| Crystal | Space group | Method | Plasma energy [eV] | RMS Fermi velocity [×10⁵ m/s] | Figure of merit ρ$_{0λ}$ [×10⁻¹⁶ Ω m²] | Lowest plasma frequency ω$_p$ [eV] | Largest principal value of ω$_p$ [eV] | ρλ along the most favorable axis [×10⁻¹⁶ Ω m²] |
|---|---|---|---|---|---|---|---|---|
| La$_2$Pd$_3$PtSb$_4$ (lanthanum palladium platinum antimonide) | P-4m2 | r²SCAN | 3.79 | 6.26 | 22.4 | 2.84 | 4.18 | 18.4 |
| Ru$_2$Te$_3$Se | Pm | r²SCAN+rVV10 | 1.57 | 2.88 | 77.0 | 1.43 | 1.82 | 55.4 |
| intermetallic Ba$_2$AgAl | P2$_1$/m | r²SCAN | 1.42 | 2.52 | 68.3 | 0.86 | 1.98 | 40.2 |
| La$_2$BiN (lanthanum bismuth nitride) | P4/nmm | r²SCAN+rVV10 | 0.62 | 2.56 | 346 | 0.61 | 0.65 | 305 |